Simulation summary

At the DFT (PBEsol) level, In3As2Sb (space group P31m, No. 157) shows an elastic constant C44 of 19.26 GPa, a Poisson's ratio (Hill average) of 0.301, a Vickers hardness (empirical estimate) of 3.491 GPa, a longitudinal speed of sound in a polycrystal of 3.797 km/s, a transverse speed of sound in a polycrystal of 2.026 km/s and an elastic Debye temperature of 216.2 K. According to hybrid DFT (HSE06), CGeSi4 (space group Imm2, No. 44) (remark: doubtful: it includes the strain energy of another functional's geometry) has a formation energy of 0.28 eV/atom. At the DFT (PBEsol) level, CsRb3AuICl2 (space group Pm, No. 6) shows an elastic Debye temperature of 120.4 K. At the SOGGA level, SnPb5SiC (space group I-4, No. 82) (remark: doubtful: it includes the strain energy of another functional's geometry) shows an energy of mixing from SnPb5Si2 and SnPb5C2 in the I-4 structure of 8.038 meV/atom. At the SevenNet-l3i5 (machine-learned potential) level, KRbAuBr3Cl (space group Pm, No. 6) shows a lowest optical phonon at the zone centre (negative if imaginary) of 33.40 cm⁻¹. According to DFT (PBEsol), Ti4Ni3PtGe4 (space group P-43m) has a density of 7.721 g/cm³, a mean distance to the nearest neighbour of 2.445 Å, a lattice constant a of 5.682 Å, a mean distance from Pt to its 8 nearest neighbours of 2.529 Å and a mean distance from Ni to its 8 nearest neighbours of 2.438 Å. According to DFT (PBEsol), Na2NiZnO4 (space group P2/m) (+2.4% uniaxial strain along [100], other dimensions held) has a lowest optical phonon at the zone centre (negative if imaginary) of 111.9 cm⁻¹. According to PET-MAD-S 1.6+D3(BJ) (machine-learned potential), Mg3V2O8 (space group Cmce, No. 64) ((001) plane strained biaxially by -1%) has an energy relative to the unstrained cell of 1.628 meV/atom and a mean in-plane stress, positive in tension of -2.414 GPa. According to DFT (PBEsol), Ta2HfVN4 (space group P4mm, No. 99) (remark: without LO-TO splitting) has a highest zone-center phonon of 684 cm-1. At the DFT (PBEsol) level, ordered CaSe0.25Te0.75 (space group Cmmm, No. 65) shows a lowest optical phonon at the zone centre (negative if imaginary) of 58.64 cm⁻¹, a mean electronic relative permittivity of 6.669 and a long-wavelength refractive index (mean over directions) of 2.582. At the DFT (r2SCAN) level, Mo2H (space group I41/amd) (remark: doubtful) shows a resistivity at 300 K of 88.1 μΩ cm. According to rVV10+SOC, MgThN2 (space group Pmmn, No. 59) has an electron effective mass of 0.30 m_e. At the hybrid DFT (HSE06) level, Ca2HfSe4 (space group I4/mmm) shows a theoretical smallest direct gap of 1.007 eV. According to PET-OMat-S (machine-learned potential), TiRhPtAl (space group I-4m2, No. 119) (keeping the TiCoPtAl lattice) has a lowest optical phonon at the zone centre (negative if imaginary) of 108.4 cm⁻¹. At the hybrid DFT (HSE06) level, BaYAgSSe2 (space group Cmcm, No. 63) shows a theoretical band gap of 2.07 eV. At the optPBE-vdW level, MgPtPd2 (space group P4/mmm, No. 123) ((001) plane strained biaxially by -1%) shows a density of states within about 0.2 eV of the Fermi level of 1.022 states/eV per atom, a mean Fermi velocity of 3.634 10⁵ m/s, an energy relative to the unstrained cell of 1.070 meV/atom and a mean in-plane stress, positive in tension of -1.214 GPa. According to hybrid DFT (HSE06), ordered Ta0.25Nb0.75C (space group Pm-3m, No. 221) has a volume of 11.0 Å³/atom. According to mBJ, TiSiC2 (space group P-4m2, No. 115) (at 6 GPa) has a theoretical smallest direct gap of 1.081 eV. At the DFT (r2SCAN) level, BaSrCa3O5 (space group Cm) shows a mean electronic relative permittivity of 3.649 and a long-wavelength refractive index (mean over directions) of 1.910. At the hybrid DFT (HSE06) level, GaAl3As3Sb (space group P3m1) shows a lowest optical phonon at the zone centre (negative if imaginary) of 47.51 cm⁻¹. At the SCAN level, CaIn2Si2 (space group P-3m1) shows a volume of 24.2 Å³/atom. According to rVV10, HfPbSe3Te (space group P3m1, No. 156) ((0001) plane strained biaxially by +0.8%) has a volume of 29.0 Å³/atom. At the HSE12 level, ordered Sr0.5Ca0.5Mg2ZnSn (space group Amm2, No. 38) shows a density of states within about 0.2 eV of the Fermi level of 0.250 states/eV per atom. According to MACE-MPA-0 (machine-learned potential), BaZnBiH (space group P3m1, No. 156) has a formation energy of -0.59 eV/atom.